{"compound": "HfZr5FeAs2", "space_group": "Amm2", "method": "DFT (r2SCAN)", "average nearest-neighbor distance around Hf (CN = 2) [Å]": 2.875}